DFT results

When LiCo2O4 [P2/m] is calculated with r2SCAN+U, the E_f is -1.36 eV per atom. We ran r2SCAN+U on BiMn3(BO3)4 [C2] and found that its E_f is -2.27 eV per atom. When NiAu2 [I4/mmm] is calculated with DFT (r2SCAN), the E_f is 0.08 eV per atom. We ran DFT (r2SCAN) on PbGe4O9 [P321] and found that its E_f is -1.73 eV per atom.